Calculated properties

With perturbation theory for the dielectric response (r2SCAN), we obtain for hexagonal BaNaP (P-62m) an electronic permittivity behind the polarons of 7.31.